1. Li2ZnSnS4 (I-42m): vdW-DF-C09 volume 21.1 Å³/atom